1. CaIr2O5 [Cmc2_1]: r2SCAN meta-GGA density 9.16 g/cm³, energy above competing phases 43 meV/atom, cohesive energy 5.32 eV/atom, states at Fermi level 0.33 per eV per atom